Calculated properties

| Formula | Space group | Case | Method | Remark | Result |
|---|---|---|---|---|---|
| ScFrTe$_2$ | P6$_3$/mmc, no. 194 | - | GGA-PBEsol | without LO-TO splitting | highest optical phonon frequency at Γ 239 cm-1 |
| HgZnSn2Bi4 | I-4 | - | HSEsol | - | density of states within about 0.2 eV of the Fermi energy 0.050 states/eV per atom |
| AuAg$_2$Na$_3$F$_6$ | C2/m, no. 12 | -0.8% (001) biaxial strain | GGA-PBEsol | without LO-TO splitting | highest optical phonon frequency at Γ 517 cm-1 |
| Au3VTe4 | P-43m | - | DFT-LDA | without LO-TO splitting | highest optical phonon frequency at Γ 243 cm-1 |
| B19 TiAu | Pmma | +1.5% biaxial strain in the (001) plane, other dimensions held | GGA-PBEsol | - | total magnetic moment per atom 0.28 Bohr magnetons per atom |
| In$_4$Se$_5$S | Pm, no. 6 | - | GGA-PBEsol | doubtful | total (electronic + ionic) dielectric constant 19.9 |
| Sc$_2$SbO$_2$ | I4/mmm, no. 139 | - | HSE | - | bulk modulus K 93 GPa |
| Ta3Nb3C4 | Amm2 | - | HSE | - | density of states within about 0.4 eV of the Fermi energy 0.333 states/eV per atom; largest normal-mode wavenumber at the simulation cell's Brillouin-zone center 575.5 cm-1; enthalpy of mixing ΔH$_{mix}$ from the P4/mbm end members Nb$_3$C$_2$ and Ta$_3$C$_2$ -5.913 meV/atom |
| AlIrFeHf | F$\bar{4}$3m, no. 216 | - | r²SCAN | - | mass density 12.98 g/cm³; mean distance to the closest neighbouring atom 2.661 Å; lattice parameter a 6.146 Å; avg. NN distance at the Al site (8 neighbors) 2.661 Å |
| Mg$_3$CaSe$_4$ | Cm, no. 8 | P = 1 GPa | GW (G0W0 from r²SCAN) | - | calculated E$_g$ 3.41 eV |
| SnGe | C2/m | - | PET-OMat-S (machine-learned potential) | - | lowest ω$_{opt}$(Γ) (< 0 if imaginary) 39.61 cm-1 |
| PbAu | P2$_1$/m, no. 11 | - | PET-OMat-S (machine-learned potential) | without LO-TO splitting | highest optical phonon frequency at Γ 97 cm-1 |